PET-OMat-S (machine-learned potential) run on SnWO5 (Pm), +3.6% uniaxial strain along [001], other dimensions held finished: strain energy = 9.230 meV atom⁻¹, stress along the uniaxial loading direction (positive for tension) = 5.562 GPa
PET-OMat-S+D3(BJ) (machine-learned potential) run on tetragonal SnTiBa₂O₆ (P4/mmm, tetragonal), -1% biaxial strain in the (100) plane finished: strain energy = 2.778 meV atom⁻¹, avg. in-plane stress (+ = tension) = -3.339 GPa
PET-OMat-S+D3(BJ) (machine-learned potential) run on rhombohedral Cu₇AgO₄ (R3̄m, rhombohedral), -4.5% uniaxial strain along [1-100], other dimensions held finished: strain energy = 11.11 meV atom⁻¹, stress along the uniaxial loading direction (positive for tension) = -6.037 GPa
DFT (PBE) run on monoclinic ZrGeSi₄N₈ (Pm, monoclinic), -3.6% biaxial strain in the (001) plane, other dimensions held finished: strain energy = 45.08 meV atom⁻¹, avg. in-plane stress (+ = tension) = -17.49 GPa
PET-OMat-S+D3(BJ) (machine-learned potential) run on cubic diamond (carbon), +3% biaxial strain in the (110) plane, other dimensions held finished: strain energy = 36.27 meV atom⁻¹, avg. in-plane stress (+ = tension) = 32.28 GPa
PBE+SOC run on wurtzite BeTe (P63mc), +0.75% uniaxial strain along [11-20] finished: strain energy = 0.495 meV atom⁻¹, stress along the uniaxial loading direction (positive for tension) = 1.048 GPa
PET-OMAD-S (machine-learned potential) run on trigonal Al₂Ga₃InN₆ (P3m1, trigonal), +1.5% biaxial strain in the (0001) plane finished: strain energy = 5.897 meV atom⁻¹, avg. in-plane stress (+ = tension) = 5.223 GPa
PET-OMat-S (machine-learned potential) run on trigonal AlGa₅N₆ (P31m, trigonal), +2% uniaxial strain along [11-20], other dimensions held finished: strain energy = 4.937 meV atom⁻¹, stress along the uniaxial loading direction (positive for tension) = 6.674 GPa